We ran PBEsol on La3Si2CO9F3 (Amm2, #38) (remark: doubtful) and found that its hole mass (harmonic mean over directions) is 7.762 m_e.